Simulation summary

HSE06 gives the neutral V_O defect in tetragonal LaNi2O4 (I41/a, tetragonal) (28-atom cell) a calculated maximum gap around the Fermi energy of 1.380 eV, a calculated E_gap (HOMO-LUMO) of 1.380 eV, a net μ_spin per cell of 4 μ_B and a largest atomic spin magnetic moment of 1.553 μ_B.